First-principles data

Within PBEsol on HSE06 geometries, a defect pair of a Li-on-Al substitution and an O-on-N substitution (Li_Al–O_N) in AlN (charge +1, spin 1, about Cs symmetry, nucleus: Al with 4 N at 1.87 to 1.92 Å, 1.92 Å from the atom with the most spin, mean of 2 alike) is found to have an aluminum-27 nuclear quadrupole coupling eQV_zz/h of 5.03 MHz and a Voronoi spin population of the atom of 0.004 electrons.
Within r²SCAN on HSE06 geometries, N on O's site next to a vacancy of Al in θ-Al2O3 (space group C2/m) (charge -2, spin 1, on the Al site with 4 O at a mean 1.77 Å and the O site with 3 Al at a mean 1.83 Å, about Cs symmetry, nucleus: Al with 4 O at 1.75 to 1.81 Å, 4.05 Å from the atom with the most spin) is found to have an aluminum-27 nuclear quadrupole coupling eQV_zz/h of 5.78 MHz and a Voronoi spin population of the atom of 0.005 electrons.